Simulation summary

[r2SCAN-D4//ωB97X-D3(BJ)] dissociative attachment process e + MoS₃ → S + MoS₂⁻ in the gas phase (remark: not checked against measurements): thermodynamic threshold (T = 0 K) = 1.83 eV
[ωB97M-V//r2SCAN+rVV10] CF₂/α-Al₂O₃(0001) adsorption system, bare surface, coverage 0.73 per nm², intact (remark: not checked against measurements; at best metastable, as a reacted form is lower in r2SCAN+rVV10): binding energy to the surface (negative if bound) = -1.07 eV
[r2SCAN+rVV10//rev-vdW-DF2] AlH₃(N(CH₃)₃) on RuAl(100), Al termination (remark: the same calculation in rev-vdW-DF2 missed its lab check): ΔE_ads (negative for stable adsorption) = -2.33 eV, E_f (vs. Al(s), CH₄(g), NH₃(g), H₂(g)) = 0.60 eV
[HSE06 on r2SCAN geometries] low-density amorphous InGaZnO₄ (4.75 g/cm³), O atom (neighbours Zn at 1.89 Å (which has 3 O), Zn at 1.96 Å (4 O), In at 2.08 Å (3 O); 4.04 Å from the defect) at an O vacancy (charge +1; the missing O was bonded to 2 In and 1 Zn; nearest metals In at 2.1 Å, Zn at 2.5 Å, In at 2.5 Å, Ga at 3.1 Å and Ga at 3.6 Å) (remark: a learned potential made the glass; this form is never the stable one in HSE06): s-like net spin within the atom's PAW radius = 0.007 electrons, p-orbital spin population in the atom's PAW sphere = 0.058 electrons
[PBE0-D3(BJ)//ωB97X-D3(BJ)] removal of one iodine atom from an isolated C₂H₅I molecule to leave C₂H₅, parent molecule: iodoethane (remark: not checked against measurements): D_0 = 2.32 eV
[ωB97M(2)//PBE0-D3(BJ)] gas-phase reaction Ni(CO)3(PH3) → Ni(CO)2(PH3) + CO (remark: this method missed its lab check): BDE at 298 K = 161.5 kJ/mol
[r²SCAN] gallium mononitride (GaN), B_Ga–Hᵢ pair, charge +1, Cs symmetry, local vibrational mode: the 5th highest of 13: ¹¹B→¹⁰B isotope shift of the harmonic frequency for the defect's B atom = 0.9 cm^-1, isotopic shift in harmonic frequency on replacing ¹⁴N with ¹⁵N at a site 1.52 Å from the defect's B = -9.8 cm^-1
[harmonic transition-state theory on r2SCAN+rVV10//rev-vdW-DF2] dissociation step Al(CH₃CH(CH₂)CH₃)3Cl(ad) → Al(CH₃CH(CH₂)CH₃)3(ad) + Cl(ad) on the Al/Sc-terminated Al₃Sc(111) slab (remark: the same calculation in rev-vdW-DF2 missed its lab check on barriers; only an estimate, as no saddle converged): log₁₀ of the forward rate constant k_f (s⁻¹) at 200 °C = 10.7, log₁₀ of the forward rate constant k_f (s⁻¹) at 300 °C = 11.1, log₁₀ of the forward rate constant k_f (s⁻¹) at 400 °C = 11.4, 300 °C reverse rate constant per site at unit coverages, log10(k/s⁻¹) = 6.6
[GGA-PBEsol] vacancy-compensated Ga-doped Pca2₁ ZrO₂, Ga on 6.25% of cation sites and vacancies on 1.56% of O sites, (001) film at -3% biaxial strain, one quasi-random Zr30Ga2O63 cell (remark: not checked against measurements): mean static k value at fixed strain = 27.3, ε_zz^S (static, z along the film normal) = 35.2, average high-frequency dielectric constant ε_∞ = 5.47, ε_11^S (static, a = long axis) = 21.0, clamped static relative permittivity along b = 25.6, ε_33^S (static, polar axis c) = 35.2
[rev-vdW-DF2] cleavage of hydrogen from surface-bound CH₂, with CH and H both staying adsorbed, on θ-CuAl₂(001) terminated by aluminum (remark: this method missed its lab check; the surface itself rearranges): energy barrier for the surface reaction from the adsorbed initial state = 1.38 eV
[r2SCAN+rVV10] wurtzite AlN with compensating vacancies on 4.17% of the cation sites and compensating vacancies on 4.17% of the N sites, stress-free, Al46N46 cell, uniform polarization reversal through the layered hexagonal structure (remark: this method missed its lab check; real films switch at far lower fields): intrinsic coercive field from the maximum slope of the switching path, forward = 26.4 MV/cm, backward intrinsic coercive field (maximum-slope estimate from the switching path) = 26.4 MV/cm
[r²SCAN] amorphous mixed oxide of indium, gallium and zinc in the atomic proportions 1:2:1, O atom (bonded to 1 In, 1 Ga and 2 Zn; 3.18 Å from the defect) at interstitial H (charge -1; as a hydroxyl; nearest metals Ga at 2.4 Å, Zn at 2.5 Å, Zn at 2.5 Å, In at 2.6 Å and Ga at 2.8 Å) (remark: such values missed their lab check; a learned potential made the glass; metals trap two of the electrons, and in HSE06 such forms are almost never as stable as charge +1): ¹⁷O QCC (C_Q) = -1.67 MHz, EFG tensor asymmetry = 0.21
[HSE06 on r2SCAN geometries] amorphous mixed oxide of indium, gallium and zinc in the atomic proportions 1:3:6, Zn atom (bonded to 4 O at 1.93 to 2.08 Å), defect-free, quenched sample 4 (remark: such values missed their lab check; a learned potential made the glass): nuclear quadrupole coupling constant C_Q of ⁶⁷Zn = 19.3 MHz
[DD-RSH-CAM] 2H-moly disulfide, Cu_Mo center (remark: this charge state isn't settled): closest copper–sulfur distance, charge state -4 = 2.31 Å, distance of the Cu atom from the lattice site, charge -4 = 0.35 Å
[HSE] monoclinic HfO2 (P21/c), As on O's site, in its lowest form at each charge (remark: not checked against measurements): P_min (q = +1, E_F at VBM), lowest principal value of the elastic dipole tensor P_ij (P > 0 for expansion) = 6.2 eV, elastic dipole tensor, middle principal component, q = +1, E_F at VBM, positive if the defect expands the lattice = 14.3 eV, largest principal value of the elastic dipole tensor in charge state +1 with the Fermi level at the VBM (positive for lattice expansion) = 22.5 eV
[r2SCAN-D4//PBE0-D3(BJ)] gas-phase reaction cyclo[CH(CH3)CH2CH2CH2CH2CH2] → cyclo[C(CH3)CH2CH2CH2CH2CH2] + H (remark: not checked against measurements): enthalpy of reaction at 298 K = 377.8 kJ/mol
[CCSD(T)//ωB97X-D3(BJ)] gas-phase ion-pair formation e⁻ + MeCpH → MeCp⁺ + H⁻ + e⁻, parent molecule: 1-methylcyclopentadiene (remark: not checked against measurements; a ground state's spin is unsure): thermodynamic threshold (T = 0 K) = 10.81 eV
[PBE0-D3(BJ) on r2SCAN+rVV10 geometries] amorphous SiO2 of low density, one Cl2 molecule (remark: not checked against measurements; the glass is a bond-switching model): median activation energy of permeability for 5 model cells (peak of the lowest-barrier path across the glass, gas-phase reference) = -0.09 eV, overall diffusion barrier along the optimal minimum-energy path (MEP) through the glass, referenced to the lowest-energy site (5-cell median) = 0.41 eV
[RPBE] Ag6/Cu(111), unreacted with the surface (remark: the same calculation in r2SCAN+rVV10 missed its lab check; a larger cell may hold a lower, longer shape): energy of the heaped or upright form less the flat-lying form = 0.22 eV
[r²SCAN] amorphous In-Zn oxide (In:Zn = 5:1), O atom (bonded to 2 In and 1 Zn; to 3 In and 1 Zn without the defect; 2.82 Å from the defect) at interstitial H (charge -1; as H on metal; nearest metals Zn at 1.6 Å, In at 1.9 Å, In at 2.9 Å, Zn at 3.1 Å and In at 3.5 Å) (remark: not checked against measurements; a learned potential made the glass; usually not the lowest form at this charge; without the cell's charged background, about 0.2 eV higher per unit of positive charge; with the core hole its sign may differ): initial-state chemical shift of the O 1s binding energy from its mean in the defect-free film = -0.18 eV, change in the atom's initial-state O 1s binding energy on introducing the defect = -0.37 eV
[ωB97M-V//ωB97X-D3(BJ)] gaseous Sn(CH2tBu)Cl2, name: dichloro(neopentyl)tin (remark: not checked against measurements): IE_ad = 7.35 eV
[HSE] Si2N2O (Cmc21), Al on Si's site, in its lowest form at each charge (remark: the supercell may bias an open shell's anisotropy; not checked against measurements): formation energy sensitivity to equibiaxial tensile strain in the (001) plane for the defect with charge 0, ∂E_form/∂ε = -91 meV/%, slope of defect formation energy vs. axial tensile strain, uniaxial stress in the [100] direction, q = 0 = -47 meV/%
[r²SCAN] amorphous mixed oxide of indium, gallium and zinc in the atomic proportions 3:1:1, O atom (bonded to 3 In and 1 Ga; 3.40 Å from the defect) at an O vacancy holding one H (charge +1; as H on metal; the missing O was bonded to 2 In and 2 Zn; nearest metals Zn at 2.0 Å, In at 2.1 Å, In at 2.4 Å, Zn at 2.6 Å and Zn at 3.1 Å) (remark: such values missed their lab check; a learned potential made the glass): ¹⁷O QCC (C_Q) = -1.66 MHz, EFG tensor asymmetry = 0.08
[HSE] Sr and Zr co-doped wurtzite GaN (4.17% and 4.17% of cation sites, respectively), stress-free, one quasi-random Ga44Sr2Zr2N48 cell (remark: this method missed its lab check): theoretical electronic band gap (counting any defect levels) = 2.88 eV
[r²SCAN] Hf₀.₅Zr₀.₅O₂:Ce (Pca2₁, Ce on 6.25% of cation sites), (111) film at +1% biaxial strain, one quasi-random Hf15Zr15Ce2O64 cell, uniform polarization reversal through the tetragonal structure (remark: the same calculation in r2SCAN+rVV10 missed its lab check; real films switch at far lower fields): intrinsic coercive field from the maximum slope of the switching path, forward = 11.6 MV/cm, backward intrinsic coercive field (maximum-slope estimate from the switching path) = 11.3 MV/cm
[r2SCAN+rVV10] a shorted capacitor of wurtzite Al0.67Sc0.33N (0001) between Ir-ended IrAl(001) electrodes, 8 cation planes thick, ordered alloy with zigzag chains of the rarer cation, CsCl-type IrAl strained to fit the film, abrupt single-domain model (remark: not checked against measurements; the electrode is strained by up to 5.7%): electric field across the film thickness (negative when opposing the polarisation) = -2.7 MV/cm
[ωB97M-V/C-PCM//B3LYP-D4 with no outer waters] the aqueous equilibrium [Ba(H2O)9]²⁺ + H2PO4⁻ ⇌ [Ba(H2PO4)(H2O)8]⁺ + H2O, ligand, in any protonation state: phosphate (remark: the same calculation in ωB97M-V/SMD missed its lab check): binding constant expressed as log10 K at 25 °C = 3.1
[r2SCAN+rVV10] Ta(NMe2)5 adsorbed on amorphous Si3N4 with 4.3 NH2 and 4.3 NH per nm², coverage 0.86 per nm², intact (remark: one small patch, and a learned potential made the glass; the surface is metastable, as it has a lower form): min. d(H···N), H-bond with surface N-H as the donor = 2.37 Å, largest change in Ta-N bond length on adsorption = 0.038 Å, largest change in C-H bond length on adsorption = -0.014 Å
[r²SCAN] amorphous In-Zn oxide (In:Zn = 1:2), O atom (bonded to 3 In and 1 Zn; 3.13 Å from the defect) at an O vacancy holding two H (charge 0; as two H on metals; the missing O was bonded to 2 In and 2 Zn; nearest metals Zn at 1.9 Å, In at 2.1 Å, In at 2.2 Å, Zn at 3.0 Å and Zn at 3.3 Å) (remark: such values missed their lab check; a learned potential made the glass): ¹⁷O QCC (C_Q) = 2.23 MHz, EFG tensor asymmetry = 0.39
[r2SCAN+rVV10] molybdenum (110) surface, bare before adsorption, with 14.3 × 10¹⁴ N atoms/cm² adsorbed, 0.84 nm² cell (remark: a rebuilt layer, which a real surface needn't reach): mean net atomic charge (Bader) before modification, surface Mo that gains 1 added N neighbors = 0.07 e, mean net atomic charge (Bader) after modification, surface Mo with 1 added N neighbors = 0.27 e, mean Mo–Mo back-bond length before modification, for back bonds that stay intact, surface Mo bonded to 1 of the added N = 2.711 Å, d_bb(Mo–Mo), mean over intact back bonds, after modification, surface Mo bonded to 1 added N = 2.765 Å
[HISS] 4H-carborundum, C_Si–Hᵢ pair, on the quasi-cubic site of Si, net spin 1 μB at charge 0 and 0 μB at charge -1 (remark: such barriers missed their lab check, and real ones can be far lower): E_b,n (classical, CC diagram, q = 0 before capture) = 0.04 eV, Marcus-theory energy barrier to electron capture, initial charge 0 = 0.00 eV, hole capture barrier from Marcus theory (initial charge state -1) = 1.71 eV
[r2SCAN+rVV10] shorted FeCAP made of (001)-oriented Pca21 Hf₀.₅Zr₀.₅O₂ and Mo(110) electrodes, 6 cation planes thick, ordered alloy, bcc Mo strained to fit the film, abrupt single-domain model, polarization counted from cubic fluorite (remark: the same calculation in HSE06 missed its lab check; the film is so thin that its interfaces distort its middle): Φ_n (P pointing away from the interface) = 1.56 eV, electron barrier height for polarization directed toward the interface = 1.41 eV, hole Schottky barrier height with polarization pointing away from the interface = 3.07 eV, E_F − E_V at the interface that the polarisation points towards = 3.22 eV